First-principles data

Cd6Zn2SSe7 (P3m1) was studied in BEEF-vdW, where its computed direct gap E_g,dir equals 0.569 eV. CIN (R3m) was studied in HSE06+D3, where its computed direct gap E_g,dir equals 5.850 eV. Within HSE06, SrInClBr2 (P21/m) (+2.4% equibiaxial strain in (001)) is found to have a computed direct gap E_g,dir of 3.799 eV. Sr4SbCl5 (Immm) was studied in HSE06, where its computed direct gap E_g,dir equals 2.063 eV. ZnInAlS4 (I-4) (+3% equibiaxial strain in (100)) was studied in OFR2, where its computed direct gap E_g,dir equals 2.188 eV. Within LDA, chalcopyrite BeSnAs2 is found to have a computed direct gap E_g,dir of 0.786 eV. Within HSE06, CaAg2TiS4 (I-4) is found to have a computed direct gap E_g,dir of 2.786 eV. Within HSE06, monoclinic Ag2CO3 is found to have a computed direct gap E_g,dir of 2.804 eV.